DFT results

We ran r2SCAN+rVV10 on C30H26Co3O16 (P-1) and found that its calculated band gap energy E_g of the free-standing monolayer is 1.20 eV and its calculated smallest monolayer direct gap within a single spin channel is 1.21 eV.
When NaBNH5 (Pbca) is calculated with HSE06, the calculated band gap energy E_g of the free-standing monolayer is 5.07 eV.
When BaNiCl5 (Immm) is calculated with HSE06, the calculated band gap energy E_g of the free-standing monolayer is 1.50 eV.
We ran HSE06 on Mg(NH3)(H5BN)2 (P2_1/c) and found that its calculated band gap energy E_g of the free-standing monolayer is 5.38 eV.
When CoCrCl6 (C2) is calculated with HSE06, the calculated band gap energy E_g of the free-standing monolayer is 3.49 eV.
We ran r2SCAN+rVV10 on SrSb2O4 (C2/m) and found that its calculated band gap energy E_g of the free-standing monolayer is 3.58 eV, its calculated monolayer direct band gap is 3.85 eV and its calculated E_g (monolayer, with SOC) is 3.57 eV.
We ran HSE06 on MgSbS2Br (C2/m) and found that its calculated band gap energy E_g of the free-standing monolayer is 2.57 eV.
When C8H6CuN3 (P2_1/c) is calculated with HSE06, the calculated band gap energy E_g of the free-standing monolayer is 2.64 eV.